Calculated properties

- plutonium(III) oxide in P-3m1: vdW-DF2 (remark: doubtful) calculated band gap 0.00 eV
- MgNi5AsP in C2/c: LDA (remark: doubtful: it includes the strain energy of another functional's geometry) ΔH_mix relative to MgNi5P2 (Immm) and MgNi5As2 (Immm) 4.894 meV/atom
- Ni6In2SnSb in P-6m2: PET-OMat-S (machine-learned potential) elastic stiffness c44 44.51 GPa, Poisson's ratio (Voigt–Reuss–Hill average) 0.332, longitudinal wave speed cL in a polycrystal 4.618 km/s, aggregate shear-wave velocity VS 2.317 km/s, Debye temperature derived from elastic moduli 308.1 K
- TiCr3C2N2 in C2/m: r²SCAN density of states within about 0.4 eV of the Fermi energy 0.472 states/eV per atom
- aluminium selenide(110) slab in Imm2, film thickness 10.9 Å: HSE06 CBM depth below vacuum 3.85 eV
- Zn2Ti3O8 in C2/m: DD-RSH-CAM calculated largest eigenvalue gap in the neighborhood of the Fermi level 5.319 eV, calculated HOMO-LUMO energy gap ΔEHL 5.319 eV
- BeV2O6 in C2: MACE-MPA-0 (machine-learned potential) (remark: doubtful) G_VRH 34.56 GPa, Hill Young's modulus EH 93.27 GPa, Poisson's ratio (Voigt–Reuss–Hill average) 0.349
- Sn2TiO4 in P42/mbc, Pd substituting for Sn, 1 in 8: MS1 total magnetization of the cell 0.000 μB, largest single-site spin moment (m_max) 0.000 μB
- CaZn3PS2Cl in Immm: SevenNet-0 (machine-learned potential) (remark: doubtful: the cell and its end members may not have kept one structure) ΔH_mix relative to Ca4PS2Cl (I4/mmm) and Zn4PS2Cl (I4/mmm) 21.25 meV/atom
- TaFe4Al3 in P4/mmm, neutral Al vacancy (next to 5 Al, 8 Fe and 1 Ta), 32-atom cell, from the pure elements: MACE-MPA-0 (machine-learned potential) ΔEf 2.97 eV
- YNi2Cu4, (101) film, roughly 8 angstroms thick, using the ordered phase's crystallographic axes, outermost copper atoms replaced by silver: HSE06 density of states within about 0.2 eV of the Fermi energy 0.343 states/eV per atom
- KP2BiS6 in P2_1, neutral missing phosphorus atom (site 2 of 2), 40-atom cell, μi = μi(pure element): r²SCAN ΔEf 2.46 eV
- Sc3Ru3Ge2Si in P-62m, neutral missing scandium atom, 27-atom cell, μi = μi(pure element): LDA (remark: doubtful: it includes the strain energy of another functional's geometry) ΔEf 4.39 eV
- 4H-Ge in P63/mmc, Cu substituting for Ge (site 2 of 2), 1 in 32: r²SCAN a-axis lattice constant 3.984 angstrom, lattice parameter c 13.18 angstrom, average nearest-neighbor distance at the 4-coordinate dopant site 2.339 angstrom, ΔV_atom/V_atom -0.659 %
- Sc2SbTe(11-20) slab in R3m, film thickness 8.1 Å: HSE06 (remark: doubtful: it includes the strain energy of another functional's geometry) specific surface energy 0.80 J/m²
- GaAl5 in P-6m2: GGA-PBEsol ΔHf 0.03 eV/atom
- Hf3Ru2Ni in P4/mmm: SevenNet-0 (machine-learned potential) B0 171 GPa
- indium monobismuthide in Cmce, neutral missing indium atom, cell size N_atoms = 32: WC density of states within about 0.4 eV of the Fermi energy 0.552 states/eV per atom
- MgRhSi2 in Cmcm: PBEsol+DMFT long-time d-shell moment in the paramagnet (maximum over sites) 0.010 μB, largest unscreened (instantaneous) d-shell local moment 1.094 μB, quasiparticle mass renormalisation 1.020
- Ti3Cu3O in Fd-3m: PBEsol+DMFT long-time d-shell moment in the paramagnet (maximum over sites) 0.295 μB, largest unscreened (instantaneous) d-shell local moment 1.641 μB
- lanthanum(II) bromide, substitutional selenium impurity at the bromine site in a sheet, on 1 of 24 sublattice sites: r²SCAN (remark: doubtful: the cells may differ in a second way, such as a distortion that only some of them made, so their differences needn't come from the stated change) substitutional energy -0.09 eV
- SrB2C2 in P4/mbm, (100) surface, 5.4 Å film: HSEsol+SOC CBM depth below vacuum 2.47 eV
- FeCoPt(110) slab in I4mm, film thickness 3.8 Å: HSEsol (remark: doubtful: it includes the strain energy of another functional's geometry) specific surface energy 2.23 J/m²
- PdNiIn4 in Fmmm, neutral Pd vacancy, 24-atom cell: HSE06 density of states within about 0.4 eV of the Fermi energy 0.348 states/eV per atom
- Sr2Rh4CuSb3 in C222, substitutional cobalt impurity at the rhodium site (site 1 of 3), on 1 of 12 sublattice sites: HSE06 density of states within about 0.4 eV of the Fermi energy 0.448 states/eV per atom, spin polarization near the Fermi level -1.62 %, total magnetization of the cell 1.348 μB, largest single-site spin moment (m_max) 1.809 μB
- TaIr in Pmma, Cd substituting for Ir (site 2 of 2), 1 in 12: r²SCAN substitutional energy 2.40 eV
- RuAg2O2F4 in C2/m: LDA (remark: doubtful: it includes the strain energy of another functional's geometry) ΔHf -1.23 eV/atom
- Hg2InSe(110) slab in C2/m, film thickness 7.8 Å: r²SCAN (remark: doubtful: it includes the strain energy of another functional's geometry) specific surface energy 0.23 J/m²
- CaCuGa2Sn in C2: N12 calculated band gap 0.00 eV
- Ti4NbMo3C4 in R3m, neutral molybdenum on the titanium site (site 1 of 2), 24-atom cell, μi = μi(pure element): LDA (remark: doubtful: it includes the strain energy of another functional's geometry) ΔEf 1.09 eV
- Sc4Pd2NiZn in R-3m, substitutional silver impurity at the zinc site, on 1 of 4 sublattice sites: HSE06 (remark: doubtful: it includes the strain energy of another functional's geometry) substitutional energy 0.23 eV
- Mo3VS6Se2 in P-6m2: LDA density of states within about 0.4 eV of the Fermi energy 0.191 states/eV per atom, spin polarization near the Fermi level -3.20 %, largest single-site spin moment (m_max) 0.624 μB